Computed values

Within GGA-PBEsol, HfFe₆Ir (P4/mmm) is found to have a net moment of 1.7 μB per atom. CsCr₅Se₈ (C2/m) (under 2 GPa) was studied in TASK, where its net moment equals 1.1 μB per atom. Within r²SCAN, C₇H₇Cl₂CuN₇ (P-1) (under 1.5 GPa) is found to have a net moment of 0.0 μB per atom. Within HSE, MgCu₂ZnO₄ (Pmm2) (using the MgSn₂ZnO₄ cell parameters) is found to have a net moment of 0.2 μB per atom. Cr₂AlInSe₆ (Cm) (ferromagnetic) was studied in r2SCAN+rVV10, where its net moment equals 0.6 μB per atom. Fe₅Pt₄Ni (P4/mmm) (uniaxially strained by +0.75% along [001]) was studied in BEEF-vdW, where its net moment equals 1.6 μB per atom. Mg₂VO₃ (Immm) (uniaxially strained by +2% along [010]) was studied in TPSS, where its net moment equals 0.0 μB per atom. MnS₆F₂ (C2/m) (-3.6% biaxial strain in (010), no Poisson relaxation) was studied in M11, where its net moment equals 0.6 μB per atom. Within GGA-PBEsol, Pt₆FeIr (P-3m1) (using the Rh₆FeIr cell parameters) is found to have a net moment of 0.5 μB per atom. Within HSE, CsFeO₆I (P312) (under 5 GPa) is found to have a net moment of 0.2 μB per atom. Within LDA, SrPtNi₄ (P-6m2) is found to have a net moment of 0.1 μB per atom. Within GGA-PBEsol, MnBi₂O₆ (P-31m) is found to have a net moment of 0.3 μB per atom. Fe₂ClI₅ (Amm2) was studied in LDA, where its net moment equals 1.0 μB per atom. MnFeNi₄Ga₂ (P4/mmm) was studied in HSE (remark: doubtful: it relaxed to a cell whose proportions differ from the given one's by over 8%), where its net moment equals 1.2 μB per atom. Within GGA-PBEsol, FeCoPtPd (Pmmm) is found to have a net moment of 1.4 μB per atom. Within vdW-DF2, HfFeHg₄ (F-43m) is found to have a net moment of 0.3 μB per atom. Within GGA-PBEsol, ZrMn2Zn3 (P4/mmm) (-1% biaxial strain in the (001) plane) is found to have a net moment of 0.0 μB per atom. PbFe₄As₁₀O₂₂ (P-1) (+1% biaxial strain in (001), no Poisson relaxation) was studied in HSE (remark: not the ground state), where its net moment equals 0.5 μB per atom. Mn2W7 (P-3m1) was studied in r²SCAN, where its net moment equals 0.5 μB per atom. Co₄Ge (C2/c) (ferromagnetic) was studied in r²SCAN, where its net moment equals 1.3 μB per atom. Within GGA-PBEsol, Mg2V3O8 (C2/m) (+1.5% biaxial strain in the (001) plane) is found to have a net moment of 0.1 μB per atom. HoBi₂O₄I (P4/mmm) was studied in GGA-PBEsol, where its net moment equals 0.5 μB per atom. Within r²SCAN, Hf3TiFe8 (R3m) (+1.5% biaxial strain in the (10-10) plane) (remark: doubtful) is found to have a net moment of 1.2 μB per atom. V₃MnAl₂C₂ (P3m1) was studied in GGA-PBEsol, where its net moment equals 0.2 μB per atom. Within GGA-PBEsol, Mn₂Fe₃Pt₃ (R3m) (under 12 GPa) (remark: doubtful) is found to have a net moment of 0.0 μB per atom. Within rMS-RPBEl, HfFePd₆ (P4/mmm) (-2.4% (001) biaxial strain) is found to have a net moment of 0.5 μB per atom. Within HSE, MnRu (Pm-3m) (remark: doubtful) is found to have a net moment of 1.6 μB per atom. Gd₂Ni₇AlP₃ (I-4m2) was studied in PBE+U, where its net moment equals 1.1 μB per atom. VMnIrRh (Pmmm) (+3% biaxial strain in the (001) plane) was studied in r²SCAN (remark: doubtful), where its net moment equals 0.5 μB per atom. Within OFR2, Cr2Al (P-3m1) (spins up-up-down) is found to have a net moment of 0.0 μB per atom. Within mBEEF, CoCu (Pm-3m) (remark: doubtful: the cell isn't fully relaxed) is found to have a net moment of 0.9 μB per atom. AgCr₄MnSe₈ (F-43m) (-0.8% (001) biaxial strain) was studied in r²SCAN, where its net moment equals 1.1 μB per atom.